[RPBE//rev-vdW-DF2] reaction cyclo[C(C)CHCHCHCH]* → CHCHCHC(C)CH* on Ni-terminated δ-Ni2Si(100) (axes b < a < c) (remark: not checked against measurements): ΔE of reaction with adsorbates at infinite separation = 0.85 eV
[r2SCAN meta-GGA] indium nitride (space group P6_3mc, #186), Ge solute atom at an In lattice site near the I1 SF on (0001), defect charge of +1: Bader charge on Ge at the site closest to the fault plane = 2.01 e, nearest-neighbour distance of Ge at the site closest to the fault plane = 1.914 Å, Bader charge of Ge far from the fault = 2.02 e, shortest bond length of Ge in the bulk-like region away from the fault = 1.913 Å
[r2SCAN+rVV10//rev-vdW-DF2] adsorbed atomic H on Co/Si-terminated, (100)-oriented CoSi predosed with Cl to a coverage of 8.5 × 10¹⁴ atoms/cm², supercell area of 1.17 nm² (remark: the same calculation in rev-vdW-DF2 missed its lab check on clean surfaces; the surface itself rearranges; the slab's lower magnetic state isn't used): formation energy relative to H2(g) = -0.22 eV, ΔE_ads relative to the clean surface (positive = weaker adsorption) = 0.06 eV
[ωB97X-D3(BJ)] gaseous AsH(CF3)⁺, singlet, rearranged, cation of: hydrido(trifluoromethyl)arsenic: R_As–H = 1.530 Å, R_As–C = 2.035 Å
[r2SCAN meta-GGA] non-crystalline In–Ga–Zn oxide with [In]:[Ga]:[Zn] = 4:1:1, O atom (bonded to 2 Ga and 1 Zn; 3.21 Å from the defect) at interstitial H (charge +1; as a hydroxyl; nearest metals Zn at 2.5 Å, In at 2.6 Å, Ga at 2.6 Å, In at 2.7 Å and In at 3.0 Å) (remark: not checked against measurements; a learned potential made the glass; without the cell's charged background, about 0.2 eV higher per unit of positive charge; with the core hole its sign may differ): initial-state chemical shift of the O 1s binding energy from its mean in the defect-free film = -0.25 eV, defect-induced initial-state shift in the O 1s binding energy of the same atom = -0.17 eV
[r2SCAN+rVV10] unsupported (001) nanosheet comprising 6 cationic layers of orthorhombic Pca21-HfO2, polar axis along c, under +3% biaxial strain, 1 OH⁻ adsorbed on the positive surface and 1 H⁺ on the negative surface per 28 Å² cell (remark: not checked against measurements; rough, as the bare film leaves this phase): H2O adsorption energy per pair of charges placed on the faces, relative to the clean slab (negative if exothermic) = -0.877 eV
[binary-encounter-Bethe (BEB) theory on Hartree-Fock orbitals with an ωB97M-V threshold] gaseous In(iPr-fmd)2, name: bis(N,N'-diisopropylformamidinato)indium (remark: not checked against measurements): total electron ionization cross section at 8 eV = 0.378 Å², total electron ionization cross section at 10 eV = 1.23 Å², total electron ionization cross section at 12 eV = 2.38 Å², total electron ionization cross section at 15 eV = 6.03 Å², total electron ionization cross section at 20 eV = 15.8 Å², total electron ionization cross section at 30 eV = 30.7 Å²
[r2SCAN meta-GGA] Al-substituted Σ5 (310)[001] STGB (Ni site) of CsCl-type NiAl, segregant areal density 1.29 nm^-2 (remark: not checked against measurements): segregation energy at the most favorable site relative to the corresponding bulk NiAl site, negative if segregating = -0.93 eV
[r2SCAN meta-GGA] Ru_Zr in a-Cu50Zr50, site-averaged (remark: a learned potential made the glass): net atomic charge of Ru from Bader analysis = -1.17 e, volume of the Bader basin of Ru = 21.8 Å³, magnetic moment on Ru = 0.0 Bohr magnetons, nearest-neighbor distance of Ru = 2.65 Å
[ωB97M-V//ωB97X-D3(BJ)] gas-phase dissociation SiH3(NMe2)⁺ → SiH2(NMe2) + H⁺ (remark: not checked against measurements): E_diss at 0 K = 9.17 eV
[scalar-relativistic ωB97M-V] isolated system of one neutral carbon atom and one neutral zinc atom, lowest state identified, atoms colliding head-on, vs. initial relative kinetic energy (remark: not checked against measurements): minimum interatomic separation R_min in a collision at 1 eV = 1.524 Å, minimum interatomic separation R_min in a collision at 3 eV = 1.407 Å, minimum interatomic separation R_min in a collision at 10 eV = 1.209 Å, minimum interatomic separation R_min in a collision at 30 eV = 0.981 Å, minimum interatomic separation R_min in a collision at 100 eV = 0.726 Å, minimum interatomic separation R_min in a collision at 300 eV = 0.535 Å
[r2SCAN+rVV10] GaN(11-20) (clean surface), reaction N2H4(g) → N2H3* + H* (dissociative adsorption; N2H3 goes to the Ga atom and H to the N atom) at two bonded surface atoms (bare Ga and bare N), cell area 1.14 nm² (remark: not checked against measurements): E_ads before reaction (negative = bound) = -2.15 eV, reaction energy relative to the separated reactants = -2.13 eV
[PBEsol ΔSCF on r2SCAN+rVV10 geometries] (110) surface of molybdenum with a 2×1 superstructure of oxygen in threefold hollows at half-monolayer coverage, O atom (bonded to C, and to 2 Mo of the surface; O-C 1.29 Å, O-surface Mo 2.20 to 2.21 Å) of intact adsorbed Mo(CO)6, adsorbate coverage of 0.89 per nm² (remark: not checked against measurements; at best metastable, as a reacted form is lower): O 1s binding energy plus the adsorbate-free surface's work function, minus the 1s binding energy of O bonded to C in gaseous hexacarbonylmolybdenum = -2.81 eV
[ωB97M-V/SMD//B3LYP-D4] the aqueous reaction HF + GeH(GeH3)(SiH3)2 → GeHF(GeH3)(SiH3) + SiH4, undissociated molecules at 1 mol/L in pure water, no explicit solvent (remark: checked against only a few measurements; the continuum hydrates HF too weakly): Gibbs free energy change for the reaction at 25 °C = -29.2 kJ/mol, reaction electronic energy = -18.7 kJ/mol
[r2SCAN+rVV10] Ruddlesden-Popper-type Sr2TiO4 with lead substituting for 2 of the strontium atoms in 4 formula units, lowest arrangement found, stress-free, space group P-1, the ideal Ruddlesden-Popper cell's axes a ≤ b (remark: not checked against measurements): unit-cell edge length a = 3.879 Å, unit-cell edge length b = 3.904 Å, lattice parameter c = 12.635 Å, cell volume divided by the number of formula units = 95.63 Å³, average cation–anion–cation bond angle between linked octahedra = 175.5 degrees, largest deviation of α, β or γ from 90° = 1.7 degrees
[r2SCAN + Landauer transport] S substituting for Cu at the (101)[010] symmetric tilt grain boundary in θ-CuAl2, 4.34 solute atoms per nm² (remark: this method missed its lab check on pure metals' clean boundaries; a lower structure of the clean boundary exists; the solute changed the boundary's structure; may not be converged): ΔRA relative to the clean boundary = 0.948 fΩ m², specific resistance (resistance × area) = 1.62 fΩ m², mean electron reflection probability = 61.2 %, Landauer conductance per unit cross-sectional area = 0.3789 ×10¹⁵ S/m²